Calculated properties

Compound	Space group	Case	Theory	Remark	Result
beta-TiAl2O5	Cmcm	C replacing O (C_O) (next to 3 Al and 1 Ti), 1 out of 30	rev-vdW-DF2+U	-	net spin magnetization integrated over the cell 1.999 μ_B; maximum local spin moment 0.722 μ_B
CuPdHf4(110) slab	P4/mmm	4.5-Å-thick slab	r²SCAN+D3(BJ)-ATM	-	near-Fermi-level density of states (DOS, window half-width ≈ 0.2 eV) 1.162 states/eV per atom
BiSbTe3	R3m	Pb replacing Bi (Pb_Bi), doped with 25% lead	r²SCAN+rVV10	-	calculated maximum bandgap in the neighbourhood of the Fermi energy 0.397 eV; calculated energy of the lowest unoccupied state relative to the highest occupied state 0.000 eV
Zn2PdBa(110) slab	Cmcm	11.8-Å-thick slab	DFT-PBEsol	-	near-Fermi-level density of states (DOS, window half-width ≈ 0.2 eV) 0.493 states/eV per atom
Na2CN2(100) slab	C2/m	14.2-Å-thick slab	r²SCAN+D3(BJ)	-	E_surf 0.84 J m⁻²
InSb2AlAs4	I-4	-	DFT-HSE06	-	calculated band gap Eg 0.00 eV
NbPd6Cu	P4/mmm	neutral Nb vacancy, 32-atom cell, from the pure elements	r²SCAN+rVV10	-	defect formation enthalpy ΔHf 3.69 eV
Ti6ZrHfN8	Fmmm	-	GFN1-xTB (tight binding)	-	transverse elastic wave velocity in the polycrystal 3.957 km s⁻¹; Debye temperature (elastic) 622.5 K
Pb4SnS2Se3	R-3m	(11-20) surface, 6.4 Å film	SevenNet-0 (machine-learned potential)	-	E_surf 0.36 J m⁻²
PtRu6	C2/m	neutral H interstitial (H_i), 35-atom supercell	DFT-PBEsol	-	near-Fermi-level density of states (DOS, window half-width ≈ 0.4 eV) 0.969 states/eV per atom
Zn2Cd3SeTe4	R3m	-	DFT-HSE06	-	a 4.460 Å; lattice constant c 54.83 Å; density ρ 5.577 g/cc; mean nearest-neighbour distance 2.684 Å; minimum interatomic distance 2.652 Å
Pd2Ti	I4/mmm	Sb replacing Pd (Sb_Pd), 1 out of 18	PET-OMAD-S (machine-learned potential)	-	substitution energy -0.10 eV
GaTi3N(100) slab	P4/mbm	14.1-Å-thick slab	DFT (LDA)	-	near-Fermi-level density of states (DOS, window half-width ≈ 0.2 eV) 0.933 states/eV per atom
V5Se8	C2/m	neutral antisite Se on the vanadium sublattice (Se_V) (site 1 of 3), 26-atom supercell	DFT-PBEsol	-	average outward displacement of the defect's nearest neighbors 0.127 Å; maximum host-atom displacement 0.320 Å
Y4InSe3	I4/mmm	-	BEEF-vdW	doubtful: it includes the strain energy of another functional's geometry	ΔEf -1.41 eV atom⁻¹
ordered Sr0.8Ca0.2S(100) slab	I4/mmm	4.2-Å-thick slab	mBEEF	-	CBM depth below vacuum 1.90 eV
Al4AuPd	-	film with its surfaces parallel to the (101) planes, approximately 14 Å thick, {111} in cubic notation, with gallium replacing the outermost aluminum	DFT-PBEsol	-	mean nearest-neighbour distance 2.534 Å; thickness between the outermost atoms 11.74 Å; substituent–host NN distance in the slab 2.503 Å
NbLi3O4	Pmn21	-	DFT-PBEsol	-	Debye temperature (elastic) 420.0 K
YPd2Si	P63/mmc	(10-10) surface, 11.0 Å film	DFT-r2SCAN	-	E_vac − EF 3.42 eV
Al2Mn2LaC	P4/mmm	neutral vacant Mn site (Va_Mn), 24-atom supercell	HISS	-	near-Fermi-level density of states (DOS, window half-width ≈ 0.4 eV) 0.323 states/eV per atom; spin polarization near the Fermi level -4.89 %; net spin magnetization integrated over the cell 18.98 μ_B; maximum local spin moment 3.495 μ_B
BiRbFr2F6	Fm-3m	neutral antisite Rb on the Fr sublattice (Rb_Fr), 40-site supercell, all Δμ = 0 relative to the elemental phases	DFT-r2SCAN	doubtful: the cell's symmetry or starting geometry may have kept it from a lower structure	defect formation enthalpy ΔHf 0.23 eV
Mo2TiSe6	P3m1	Te replacing Se (Te_Se) (site 6 of 6), 1 out of 24	mBEEF	-	near-Fermi-level density of states (DOS, window half-width ≈ 0.4 eV) 0.201 states/eV per atom
Sr2BaO3	Immm	-	DFT-PBEsol	doubtful	directionally averaged hole effective mass (harmonic mean) 0.902 m_0
Ga3PtMg(100) slab	I4mm	5.7-Å-thick slab	DFT-HSE06	doubtful	E_vac − EF 3.94 eV